DFT results

HSE06 run on InSiO₃ [P3̄1m, trigonal] finished: formation energy = -2.04 eV per atom
r2SCAN+SOC run on TiNb₃C₂P₂ [P3m1, trigonal] (remark: doubtful: it includes the strain energy of another functional's geometry) finished: formation energy = -1.01 eV per atom
HSE06 run on TiIr2Al8 [Immm] finished: formation energy = -0.71 eV per atom
MACE-MPA-0 (machine-learned potential) run on MoRh₈ [I4/mmm, tetragonal] finished: formation energy = -0.11 eV per atom
HSE06 run on FeCo₇ [P6̄m2, hexagonal] (remark: doubtful: it includes the strain energy of another functional's geometry) finished: formation energy = 0.00 eV per atom
N12 run on Ir3Se2Te4 [C2/m] finished: formation energy = -0.31 eV per atom
rVV10 run on CoNi₃Pt₄Se₁₆ [P1, triclinic] finished: formation energy = -0.30 eV per atom
r²SCAN run on BaTiF₆ [R3̄m, rhombohedral] finished: formation energy = -3.98 eV per atom
HSE06 run on Fe₃Co₂Ni₇ [C2, monoclinic] (remark: doubtful: it includes the strain energy of another functional's geometry) finished: formation energy = -0.21 eV per atom
HSE06 run on CrCu₈ [I4/mmm, tetragonal] (remark: doubtful: it includes the strain energy of another functional's geometry) finished: formation energy = 0.06 eV per atom
r2SCAN-L run on Zr₅Te₆ [P3̄m1, trigonal] (remark: doubtful: it includes the strain energy of another functional's geometry) finished: formation energy = -0.98 eV per atom
PET-OMat-S (machine-learned potential) run on Ru₂CoAl₂ [I4/mmm, tetragonal] finished: formation energy = -0.23 eV per atom